Computed values

gallium selenide Ga$_2$Se$_5$ (No. 12), free-standing 2D crystal, 2 ML by r2SCAN+D4 → IP 5.54 eV
barium gold phosphide Ba$_2$AuP, slab cut parallel to the (110) plane, ~8 Å thick, indexed on the ordered crystal's axes, outermost P replaced by As by TASK → IP 2.63 eV
Ge$_4$Se$_3$Te (No. 11), free-standing 2D crystal, 2 ML by HSE12s → IP 4.89 eV
In$_3$P$_2$As(100) slab (No. 31), d$_{slab}$ = 8.4 Å by DFT (LDA) → IP 5.25 eV